Calculated properties

When an O atom (bonded to 2 In, 1 Ga and 1 Zn; 2.59 Å from the defect) at an O vacancy holding one H (charge +1; as H on metal; the missing O was bonded to 2 In and 2 Zn; nearest metals Zn at 1.8 Å, Zn at 1.8 Å, In at 2.6 Å, In at 2.7 Å and Ga at 2.8 Å) in amorphous InGaZnO4 quenched at 270 K/ps is calculated with DFT-r2SCAN (remark: not checked against measurements; a learned potential made the glass; without the cell's charged background, about 0.2 eV higher per unit of positive charge; with the core hole its sign may differ), the initial-state O 1s binding energy relative to the average for oxygen in the defect-free film is -0.03 eV and the initial-state O 1s core-level binding energy shift relative to the same atom in the defect-free structure is 0.24 eV.
We ran HISS on O vacancy with 2 added H atoms near the amorphous Al2O3/amorphous InGaZnO4 interface (1.2 Å into the amorphous Al2O3 from interface 1) (remark: one site in one model; includes a wider rearrangement of the stack; not checked against measurements) and found that its energy required to remove 2 H as free atoms, with the charge staying at 0 is 3.56 eV.
We ran ωB97M-V//r2SCAN+rVV10 on the reaction N-H* + MoO2Cl2 → N-MoO2Cl* + HCl at a full inhibitor layer of methanesulfonic acid (bound by MeSO3H + NH2* → CH3SO3* + NH3; 3.4 per nm²) on amorphous Si3N4 with 4.3 NH2 and 4.3 NH per nm² (1.16 nm² cell) (remark: not checked against measurements; its edge-sharing tetrahedra may be unusually reactive; one patch of a glass that a learned potential made; the slab has a lower form) and found that its ETS − E(separated reactants) is 0.94 eV, its activation energy from the adsorbed state is 1.80 eV, its energy change of reaction from isolated reactants to adsorbed products is -0.07 eV and its reaction energy including product desorption, relative to the separated reactants is 0.22 eV.
We ran ωB97M-V//ωB97X-D3(BJ) on the gas-phase dissociative ionization e⁻ + TiF4(OMe2) → TiF4 + Me2O⁺ + 2 e⁻ (remark: not checked against measurements) and found that its thermodynamic threshold energy at 0 K is 10.37 eV.
We ran LC-ωPBE-D3(BJ)/SMD//B3LYP-D4 with no outer waters on [Fe(H2O)6]³⁺(aq) + F⁻(aq) ⇌ [FeF(H2O)5]²⁺(aq) + H2O (remark: the same calculation in ωB97M-V/SMD missed its lab check; the method's mean absolute error on like measurements is 8.8 log units) and found that its decadic logarithm of the complexation constant at 25 °C is 24.8.
When a surface O atom (bonded to 3 Al, and to Ga of the adsorbate; level with the adsorbate-free surface's top heavy atom) beside intact adsorbed GaMe3 on bare alpha-Al2O3 (0001) (coverage 0.73 per nm²) is calculated with HSE06 ΔSCF on r2SCAN+rVV10 geometries (remark: its lab check passed, but had no case like this; at best metastable, as a reacted form is lower), the BE(O 1s) relative to E_vac of the surface prior to adsorption (single-line experimental calibration) is 535.96 eV and the O 1s core-level shift with respect to the substrate line is 0.73 eV.
When V_O defect in amorphous Ga-Zn oxide, Ga/Zn = 1/5 (150-atom sample no. 2) is calculated with DD-PBE0 (remark: a learned potential made the glass; not checked against measurements; corrected for the glass's own relaxation), the CTL (+2/0) depth from the CBM, most stable site at each charge is 0.61 eV.
We ran DD-r2SCAN on a pair made of substitutional copper on the zinc site and the oxygen vacancy (Cu_Zn–V_O) in wurtzite zinc monoxide (P63mc) (in its lowest form at each charge) (remark: not checked against measurements) and found that its relaxation volume at charge +1, Fermi level at the top of the valence band is 10.4 Å³, its relaxation volume ΔV_rel of the +1 charge state, Fermi energy at the conduction band edge is 12.9 Å³, its change in formation energy per unit tensile biaxial strain in the (001) plane for charge state +1 with the Fermi level at the valence band maximum is -141 meV/%, its rate of change of the formation energy with uniaxial-stress tensile strain along [100], q = +1, Fermi energy at the valence band edge, lowest value over orientations is -51 meV/% and its max. dE_f/dε over orientations (uniaxial stress ∥ [100], tensile ε > 0, q = +1, EF = E_VBM) is -32 meV/%.
We ran DFT-r2SCAN on a Ga atom (neighbours O at 1.82, 1.85, 1.88 and 1.94 Å; nearest metal Ga at 2.94 Å; 4.19 Å from the defect) at interstitial H (charge 0; as H on metal; nearest metals Ga at 1.9 Å, Ga at 2.5 Å, In at 2.7 Å, Ga at 2.7 Å and In at 2.7 Å) in a-InGaO (In:Ga = 1:1) (remark: a learned potential made the glass; this method's Ga and In couplings were 30 to 70% too small in two measured radicals; the isotropic part lacks core polarization; this form is never the stable one in HSE06) and found that its ⁶⁹Ga Fermi-contact hyperfine constant is 47.7 MHz, its smallest-magnitude principal component of the ⁶⁹Ga HFC tensor is 44.5 MHz, its principal ⁶⁹Ga hyperfine coupling constant of intermediate magnitude is 44.7 MHz and its largest-magnitude ⁶⁹Ga A-tensor principal component is 53.9 MHz.
We ran binary-encounter-Bethe (BEB) theory on Hartree-Fock orbitals with an ωB97M-V threshold on gaseous PbBr2 (name: lead dibromide) (remark: not checked against measurements; too low, as an outer core shell is left out) and found that its maximum total electron ionization cross section σ_max is 12.5 Å² and its electron impact energy at maximum σ_ion is 56 eV.
When the reaction Ir(hfac)2* → Ir(hfac)2(g) at the added Ir atom (originally bonded to 3 Ir) on Ir(111) with an adatom (1.59 nm² cell) is calculated with r2SCAN+rVV10 (remark: not checked against measurements), the desorption energy (E_des) of the etch product is 4.68 eV.
We ran DFT-HSE06 on β1-Cu3Al (Fm-3m) (remark: not checked against measurements; the lattice has imaginary phonons at 295 K in one or more functionals) and found that its ballistic-limit conductance per cross-sectional area, current crossing the (001) plane is 1.04 ×10¹⁵ S/m², its ballistic-limit conductance per cross-sectional area, current crossing the (110) plane is 1.03 ×10¹⁵ S/m², its ballistic-limit conductance per cross-sectional area, current crossing the (111) plane is 1.09 ×10¹⁵ S/m² and its direction-averaged specific Sharvin conductance is 1.05 ×10¹⁵ S/m².